Computed values

According to r²SCAN+rVV10, CsMoO3 (P21/m) has a magnetization M of 0.20 μB per atom.

According to DFT-LDA, an atomically thin sheet of barium rhodium fluoride BaRh2F12 (P-1) (layer count 2) has an E_vac − EF of 8.65 eV.